At the r2SCAN+U level, Pu4Cl5F4 [I4/m] shows a heat of formation of -3.07 eV atom⁻¹.
At the r2SCAN level, YMg3Cu2 [P63/mmc] shows a heat of formation of -0.09 eV atom⁻¹.